DFT results

| formula | system | theory | remark | frozen-atom removal energy (to take neutral SiH2 far away with every atom frozen) [eV] |
|---|---|---|---|---|
| Si(100)-(2×1), with one H on each dimer atom, then modified (added HCl: 0.8 per nm²) | recoil ejection of SiH2 from the surface, kick along the outward normal to the group SiH2 as a whole, which has 2 Si-Si bonds to the surface and whose Si lies 1.78 Å below the highest atom, 1.18 nm² cell at 0 K | HSE06 on r2SCAN geometries | the same calculation in r2SCAN missed its lab check on differences between elements' cohesive energies | 5.06 |